When a sheet of Y2CBr2 (R-3m, No. 166) (1 ML) is calculated with TASK, the calculated band gap is 1.70 eV.
We ran HISS on the CoAs2O6 (11-20) surface (P-31m, No. 162) (4.8-Å-thick slab) (remark: not the ground state) and found that its electron affinity is 4.92 eV.
When a neutral aluminum antisite on the silver site in Ag3Al4 (R3, No. 146) (supercell size: 28 atoms) is calculated with hybrid DFT (HSE06), the density of states within about 0.4 eV of the Fermi level is 0.292 states/eV per atom.
When Si2Ge3C3 (Cm, No. 8) is calculated with DFT (PBEsol), the hole mass (harmonic mean over directions) is 0.308 m_e, the shear modulus (Hill average) is 112.1 GPa, the Young's modulus (Hill average) is 270.1 GPa, the energy of mixing from Si5C3 and Ge5C3 in the I-42m structure is 49.33 meV/atom, the Poisson's ratio (Hill average) is 0.204 and the Vickers hardness (empirical estimate) is 16.93 GPa.